Computed values

[vdW-DF2] Cs3CoH6 (Fm-3m), V_Cs× (6-fold site), supercell of 30 atoms: net spin moment of the cell = 1 μB, largest spin moment on one atom = 0.412 μB
[PBEsol] YScInN3 (P2/m), neutral Y vacancy, 24-atom cell (remark: doubtful: the cell isn't fully relaxed): net spin moment of the cell = 0.133 μB, largest spin moment on one atom = 0.073 μB
[rVV10] 4H-tin(IV) sulfide (P63mc), As_Sn, on 1 of 8 sublattice sites (remark: doubtful): net spin moment of the cell = 0.098 μB, largest spin moment on one atom = 0.012 μB
[r2SCAN+D3(BJ)] Mo4S5Te3 (Pm), Sb_Te (site 1 of 3), on 1 of 6 sublattice sites: net spin moment of the cell = 0.959 μB, largest spin moment on one atom = 0.216 μB